Calculated properties

Task: estimate the EAM (force field) result for tetragonal Ti2Pd2Ag(100) in P4/mbm, tetragonal (t_film = 3.7 Å).
Answer: surface energy per unit area 1.30 J/m2

Q: What does DFT (PBEsol) give for orthorhombic CsBeBr3(010) in Cmc2_1, orthorhombic (t_film = 14.2 Å)?
A: The surface energy per unit area is 0.08 J/m2.

Task: estimate the DFT (PBEsol) result for the (100) surface of YCo2Si2 in I4/mmm (7.7 Å film).
Answer: surface energy per unit area 2.38 J/m2

Task: estimate the DFT (PBEsol) result for the (11-20) surface of HgZn2Se2Te in P3m1 (6.3 Å film).
Answer: surface energy per unit area 0.29 J/m2

Q: What does HSE06 hybrid DFT give for rhombohedral AgAlSe2(11-20) in R-3m, rhombohedral (t_film = 3.7 Å)?
A: The surface energy per unit area is 0.05 J/m2.

Task: estimate the MACE-MPA-0 (machine-learned potential) result for monoclinic NbWGe4(110) in C2/m, monoclinic (t_film = 6.2 Å).
Answer: surface energy per unit area 1.48 J/m2

Task: estimate the r2SCAN meta-GGA result for orthorhombic TiTa5W6(001) in Immm, orthorhombic (t_film = 13.6 Å).
Answer: surface energy per unit area 3.03 J/m2

Task: estimate the HISS result for tetragonal MgLaZnIn2(100) in I-4m2, tetragonal (t_film = 6.7 Å) (remark: doubtful: it includes the strain energy of another functional's geometry).
Answer: surface energy per unit area 1.04 J/m2

Q: What does HSE06 hybrid DFT give for orthorhombic ordered Pt3Ge1.5Si0.5(010) in Amm2, orthorhombic (t_film = 5.2 Å) (remark: doubtful: it includes the strain energy of another functional's geometry)?
A: The surface energy per unit area is 1.26 J/m2.

Q: What does HSE06 hybrid DFT give for tetragonal Heusler FeRh2Sn(100) (t_film = 8.2 Å) (remark: doubtful: it includes the strain energy of another functional's geometry)?
A: The surface energy per unit area is 1.83 J/m2.

Q: What does r2SCAN+D3(BJ)-ATM give for tetragonal NaBTiO4(100) in I-4, tetragonal (t_film = 7.4 Å)?
A: The surface energy per unit area is 2.02 J/m2.

Task: estimate the r2SCAN meta-GGA result for L1₂-ordered Pd3Ag(311) (t_film = 10.6 Å).
Answer: surface energy per unit area 1.63 J/m2

Task: estimate the HISS result for hexagonal Ag3Al(11-20) in P-6m2, hexagonal (t_film = 8.7 Å) (remark: doubtful: it includes the strain energy of another functional's geometry).
Answer: surface energy per unit area 1.00 J/m2

Q: What does r2SCAN meta-GGA give for orthorhombic SrCaMgAsSb(100) in Cmc2_1, orthorhombic (t_film = 9.0 Å)?
A: The surface energy per unit area is 0.89 J/m2.

Task: estimate the HSE06 hybrid DFT result for cubic UIr3(111) in Pm-3m, cubic (t_film = 11.6 Å) (remark: doubtful: it includes the strain energy of another functional's geometry).
Answer: surface energy per unit area 2.34 J/m2

Task: estimate the PET-OMat-S (machine-learned potential) result for tetragonal SmAuBi2(100) in P4/nmm, tetragonal (t_film = 4.6 Å).
Answer: surface energy per unit area 0.40 J/m2

Task: estimate the HSE06 hybrid DFT result for the (100) surface of MgHgSe2 in Pna21 (7.4 Å film).
Answer: surface energy per unit area 0.26 J/m2

Q: What does r2SCAN meta-GGA give for rhombohedral BeZn4S3Te2(11-20) in R3m, rhombohedral (t_film = 3.9 Å)?
A: The surface energy per unit area is 0.17 J/m2.

Task: estimate the DFT (PBEsol) result for the (0001) surface of TaSn2 in P6422 (7.4 Å film).
Answer: surface energy per unit area 1.46 J/m2

Q: What does HISS give for the (100) surface of Pb3SnSe4 in I4/mmm (15.2 Å film) (remark: doubtful: it includes the strain energy of another functional's geometry)?
A: The surface energy per unit area is 0.20 J/m2.

Task: estimate the r2SCAN meta-GGA result for marcasite-type OsTe2(100) (t_film = 21.1 Å).
Answer: surface energy per unit area 1.67 J/m2

Task: estimate the HISS result for tetragonal LaRuGe(100) in P4/nmm, tetragonal (t_film = 12.9 Å) (remark: doubtful: it includes the strain energy of another functional's geometry).
Answer: surface energy per unit area 1.28 J/m2

Task: estimate the BEEF-vdW result for monoclinic CdHgZnS3(100) in P2_1, monoclinic (t_film = 18.1 Å) (remark: doubtful: it includes the strain energy of another functional's geometry).
Answer: surface energy per unit area 0.32 J/m2

Q: What does PET-OMat-S (machine-learned potential) give for the (110) surface of Pt5Al in P4/mmm (5.9 Å film)?
A: The surface energy per unit area is 1.72 J/m2.

Q: What does PET-MAD-S 1.6 (machine-learned potential) give for monoclinic MgPd3P(010) in P2_1/m, monoclinic (t_film = 5.9 Å)?
A: The surface energy per unit area is 1.13 J/m2.

Q: What does HSE06 hybrid DFT give for the (110) surface of Au4Ag3Al in P4/mmm (10.5 Å film) (remark: doubtful: it includes the strain energy of another functional's geometry)?
A: The surface energy per unit area is 0.87 J/m2.

Task: estimate the DFT (PBEsol) result for the (100) surface of RbSr2BiO5 in Immm (4.2 Å film).
Answer: surface energy per unit area 0.60 J/m2

Task: estimate the PET-MAD-S 1.6 (machine-learned potential) result for trigonal ordered Hf0.5Ti0.5N(10-10) in P-3m1, trigonal (t_film = 8.9 Å).
Answer: surface energy per unit area 2.73 J/m2

Q: What does WC give for tetragonal Zn2OS(110) in I-42d, tetragonal (t_film = 5.2 Å) (remark: doubtful: it includes the strain energy of another functional's geometry)?
A: The surface energy per unit area is 0.83 J/m2.

Q: What does HSE06 hybrid DFT give for orthorhombic Au2CuSn3(010) in Cmcm, orthorhombic (t_film = 11.2 Å) (remark: doubtful: it includes the strain energy of another functional's geometry)?
A: The surface energy per unit area is 0.68 J/m2.

Task: estimate the r2SCAN meta-GGA result for tetragonal YPd5Al2(100) in I4/mmm, tetragonal (t_film = 6.1 Å).
Answer: surface energy per unit area 1.59 J/m2

Q: What does HSE06 hybrid DFT give for the (010) surface of In4AlAs3Sb2 in Cm (8.7 Å film) (remark: doubtful: it includes the strain energy of another functional's geometry)?
A: The surface energy per unit area is 0.47 J/m2.